DFT results

Q: What does GGA-PBEsol give for the (11-20) rhombohedral Cu5Ge surface (R32)?
A: The surface energy σ is 1.30 J m-2.

Q: What does r2SCAN+rVV10 give for the (10-11) rhombohedral Ag3BiSe3 surface (R3c)?
A: The surface energy σ is 0.44 J m-2.

Q: What does r²SCAN give for the (001) orthorhombic ordered Ta0.5Nb0.5 surface (Cmmm)?
A: The surface energy σ is 2.40 J m-2.

Q: What does r²SCAN give for the (100) triclinic Ni7PtSi8 surface (P-1) (no spin)?
A: The surface energy σ is 1.83 J m-2.